{"compound": "diamond cubic silicon", "space_group": "Fd-3m, No. 227", "system": "Au_Si center, charge 0, spin 1/2, about C1 symmetry, nucleus: Si with 4 Si at 2.35 to 2.36 Å, 7.79 Å from the atom with the most spin", "method": "r2SCAN on HSE06 geometries", "remark": "not the lowest state that a search found; the ground state is unsure", "site spin magnetisation (Voronoi-cell integration) [electrons]": 0.031}
{"compound": "zinc-blende SiGe", "space_group": "F-43m", "system": "vacancy of Ge, an ordered alloy, charge -3, spin 1/2, about C2v symmetry, nucleus: Ge with 4 Si at 2.41 to 2.56 Å, 2.56 Å from the atom with the most spin, mean of 2 alike", "method": "r2SCAN on HSE06 geometries", "remark": "a lower, rearranged state exists; the state is in doubt", "site spin magnetisation (Voronoi-cell integration) [electrons]": 0.074}
{"compound": "alpha-quartz silicon dioxide", "system": "P_Si–B_Si center, charge -1, spin 1/2, about C1 symmetry, nucleus: P with 4 O at 1.60 to 1.75 Å, part of the defect and with the most spin", "method": "r2SCAN on HSE06 geometries", "remark": "this charge is never the stable one", "site spin magnetisation (Voronoi-cell integration) [electrons]": 0.510}
{"compound": "m-hafnia", "system": "H_i–Al_Hf center, charge -1, spin 1/2, about C1 symmetry, nucleus: Hf with 7 O at 2.05 to 2.24 Å, 3.43 Å from the atom with the most spin", "method": "HSE06", "remark": "this charge is never the stable one", "site spin magnetisation (Voronoi-cell integration) [electrons]": 0.029, "spin-up minus spin-down s occupation in the atom's PAW sphere [electrons]": 0.001, "integrated d spin density inside the atomic PAW sphere [electrons]": 0.028}
{"compound": "hexagonal lanthana", "system": "H_i–H_i center, charge -1, spin 1/2, about C2 symmetry, nucleus: La with 7 O at 2.35 to 2.74 Å, 4.8 Å from the atom with the most spin, mean of 2 alike", "method": "PBEsol on HSE06 geometries", "remark": "this charge is never the stable one", "site spin magnetisation (Voronoi-cell integration) [electrons]": 0.005}
{"compound": "4H-silicon carbide", "space_group": "P6_3mc, No. 186", "system": "Cu_Si center, 4H polytype, charge +1, spin 1, on the hexagonal site of Si, about C1 symmetry, nucleus: Si with 4 C at 1.88 to 1.89 Å, 1.88 Å from the atom with the most spin", "method": "r2SCAN on HSE06 geometries", "site spin magnetisation (Voronoi-cell integration) [electrons]": 0.005}
{"compound": "β-silicon nitride", "system": "V_N–C_Si center, charge 0, spin 1/2, on the N site with 3 Si at a mean 1.73 Å, about Cs symmetry, nucleus: Si with 4 N at 1.73 to 1.74 Å, 5.17 Å from the atom with the most spin, mean of 2 alike", "method": "PBEsol on HSE06 geometries", "site spin magnetisation (Voronoi-cell integration) [electrons]": 0.002}
{"compound": "rutile stannic oxide", "space_group": "P4_2/mnm, No. 136", "system": "V_O center, charge +1, spin 1/2, about C2v symmetry, nucleus: Sn with 5 O at 2.01 to 2.06 Å, with the most spin, mean of 2 alike", "method": "DD-PBE0 on HSE06 geometries", "site spin magnetisation (Voronoi-cell integration) [electrons]": 0.171}